First-principles data

Mg4In4Sn (space group I4/mmm), (001) surface, 6.6 Å film | HSEsol | calculated bandgap energy 0.00 eV
monoclinic LaGaSe2 (space group C2), V_La^× defect, 32-atom simulation cell | r2SCAN+D3(BJ) | calculated width of the largest electronic gap close to EF 0.608 eV | calculated electronic gap between occupied and empty levels 0.000 eV
orthorhombic BaCu2HfSe4 (space group I222), (001) facet, 12.7 Å thick film | HISS | E_vac − E_CBM 3.08 eV
Pb2CoTeO6 (space group C2/m), Ni substituting for Co, 1 in 4 | PBEsol | net spin magnetisation per cell 11 μ_B | max. atomic spin moment ms 2.518 μ_B
BaZrN2, (100) film, about 10 Å thick, with Pb for the outermost Ba | sX-LDA | ionization potential (IP) 4.60 eV
monoclinic Sn6SSe5 (space group C2/m) | PET-OMat-S (machine-learned potential) | lowest optical-branch frequency at the BZ center (negative for an imaginary mode) -49.38 cm^-1
hexagonal Pd3Ni7 (space group P-6m2) | HISS | density of states N(E) averaged over approximately EF ± 0.4 eV 0.297 states/eV per atom | spin polarization near the Fermi level -33.44 % | max. atomic spin moment ms 1.280 μ_B
V4AuC3 (space group P63/mmc) | r2SCAN+SOC | density of states N(E) averaged over approximately EF ± 0.4 eV 0.564 states/eV per atom
TiCu2Sb (space group P4/mmm) | r2SCAN | density of states N(E) averaged over approximately EF ± 0.4 eV 0.453 states/eV per atom
EuHgPb (space group P63mc) | PBEsol+SOC (remark: doubtful: the average over energy may be far from the value at the Fermi level itself, and can even change the other way) | density of states N(E) averaged over approximately EF ± 0.2 eV 1.391 states/eV per atom
HfPdIn (space group P-62m), (10-10) surface, 13.1 Å film | PBEsol | E_surf 1.87 J m-2
hexagonal Nb5BSi3 (space group P63/mcm), Al_B defect, 1 of 4 replaced | r2SCAN | lattice parameter a 7.683 Å | cell length c 5.289 Å | mean distance between the dopant and its 6 nearest neighbours 2.502 Å | change in average atomic volume 1.764 %
Mn3Si4 (space group I4/mmm), Ge substituting for Si (next to 8 Mn and 6 Si), 1 in 20 | PBEsol | ΔE_sub 1.00 eV
tetragonal LaOAt (space group P4/nmm) | r2SCAN+D3(BJ) | electron effective mass m* 0.88 m_0
tetragonal YPt2Cu2 (space group I4/mmm) | vdW-DF-C09 | density of states N(E) averaged over approximately EF ± 0.2 eV 0.341 states/eV per atom
Cu2HfSe2Te (space group C2/m), (110) surface, 3.8 Å film | HSE06 | mean NN distance 2.406 Å | extent of the slab's atomic coordinates along the surface normal 4.264 Å | shortest nearest-neighbor distance 2.340 Å
monoclinic Ga3SiCN3 (space group Pm) | PET-OMat-S (machine-learned potential) | elastic Debye temperature θD 715.5 K
CsCl-type SmRh, (110) facet, 7.2 Å thick film | PBEsol | density of states N(E) averaged over approximately EF ± 0.2 eV 5.111 states/eV per atom | spin polarization near the Fermi level 83.59 % | max. atomic spin moment ms 5.573 μ_B
SbVS4 (space group C2/m), sheet, 1 layer | r2SCAN+D3(BJ) | E_vac − EF 6.20 eV
tetragonal Mg4AgGa5 (space group P4/mmm), (101) facet, 8.9 Å thick film | LDA (remark: doubtful: it includes the strain energy of another functional's geometry) | E_surf 0.93 J m-2
Co3NiSe4S4 (space group C2/m) | r2SCAN+rVV10 | heat of formation -0.40 eV/atom
hexagonal TaCrAlC (space group P63mc), (10-10) facet, 10.3 Å thick film | PBEsol | magnetic moment 0.12 μ_B/atom
monoclinic Al2B3As3Sb2 (space group C2), Sn_Al defect (site 2 of 2), 1 of 10 replaced | PBEsol (remark: doubtful: it relaxed to a cell whose proportions differ from the given one's by over 8%) | density of states N(E) averaged over approximately EF ± 0.4 eV 0.220 states/eV per atom
trigonal Si2Te3 (space group P-31m), nanosheet, 1-layer | LDA | density of states N(E) averaged over approximately EF ± 0.2 eV 0.437 states/eV per atom
tetragonal Au8Sn (space group I4/mmm), (001) facet, 4.1 Å thick film | LDA (remark: doubtful) | E_vac − EF 5.14 eV
hexagonal Hf4C2AsS (space group P-6m2), (11-20) facet, 5.0 Å thick film | optB88-vdW | E_vac − EF 3.91 eV
monoclinic V2CuGa (space group P21/m), (010) facet, 9.4 Å thick film | vdW-DF3-opt1 | calculated bandgap energy 0.00 eV
tetragonal Y2HfPt3Si4 (space group P-4m2) | BLYP | density of states N(E) averaged over approximately EF ± 0.4 eV 0.350 states/eV per atom
orthorhombic InBiTe (space group Pnma), (010) facet, 8.9 Å thick film | LDA | E_vac − E_CBM 4.26 eV
monoclinic Ba2Mg2Ga (space group C2/c), (001) facet, 11.2 Å thick film | HISS | density of states N(E) averaged over approximately EF ± 0.2 eV 0.541 states/eV per atom
tetragonal Al2CS (space group I-42d) | HISS | calculated lowest direct bandgap 2.979 eV | hole eff. mass (directional harmonic avg.) 0.510 m_0
monoclinic Ti4Nb2Ni9 (space group Cm) | r2SCAN | mean nearest-neighbour (NN) distance of titanium for a coordination number of 12 2.645 Å | mean nearest-neighbour (NN) distance of niobium for a coordination number of 12 2.656 Å